Simulation summary

Formula, System, Functional, Remark, "ΔEB(O 1s, initial state) with respect to the pristine-film O average [eV]", Initial-state O 1s core-level shift (CLS) from the same atom's binding energy in the pristine structure [eV]
amorphous In-Zn oxide (In:Zn = 2:1), "O atom (neighbours In at 2.08 Å (which has 5 O), In at 2.09 Å (5 O), In at 2.13 Å (5 O); 2.63 Å from the defect) at an O vacancy holding one H (charge +1; as H on metal; the missing O was bonded to 3 In and 1 Zn; nearest metals In at 2.1 Å, In at 2.2 Å, In at 2.5 Å, Zn at 2.7 Å and In at 3.6 Å)", r²SCAN, "not checked against measurements; a learned potential made the glass; includes a lasting rearrangement of the glass; without the cell's charged background, about 0.2 eV higher per unit of positive charge; with the core hole its sign may differ", 0.01, 0.31
amorphous Ga-Zn oxide (Ga:Zn = 1:2), "O atom (bonded to 1 Ga and 3 Zn; 3.86 Å from the defect) at an O vacancy (charge +2; the missing O was bonded to 4 Zn; nearest metals Zn at 2.2 Å, Zn at 2.6 Å, Zn at 2.8 Å, Ga at 3.1 Å and Zn at 3.3 Å)", r²SCAN, "not checked against measurements; a learned potential made the glass; includes a lasting rearrangement of the glass; without the cell's charged background, about 0.2 eV higher per unit of positive charge; with the core hole its sign may differ", 1.28, 0.23
amorphous In-Zn oxide (In:Zn = 5:1), "O atom (bonded to 3 In; to 4 In without the defect; 3.34 Å from the defect) at interstitial H (charge -1; as a hydroxyl; nearest metals Zn at 2.4 Å, In at 2.6 Å, In at 2.9 Å, In at 3.0 Å and In at 3.0 Å)", r²SCAN, "not checked against measurements; a learned potential made the glass; the structure isn't a minimum in HSE06; it may ionize in a larger cell; metals trap two of the electrons, and in HSE06 such forms are almost never as stable as charge +1; includes a lasting rearrangement of the glass; without the cell's charged background, about 0.2 eV higher per unit of positive charge; with the core hole its sign may differ", -0.08, 0.06
amorphous In-Ga-Zn oxide (In:Ga:Zn = 5:1:6), "O atom (bonded to 4 In; 2.54 Å from the defect) at an O vacancy holding two H (charge +2; as one H on metal and a hydroxyl; the missing O was bonded to 1 In and 2 Zn; nearest metals Zn at 1.9 Å, Zn at 2.0 Å, In at 2.2 Å, Zn at 2.7 Å and Zn at 3.1 Å)", r²SCAN, "not checked against measurements; a learned potential made the glass; without the cell's charged background, about 0.2 eV higher per unit of positive charge; with the core hole its sign may differ", 0.12, 0.08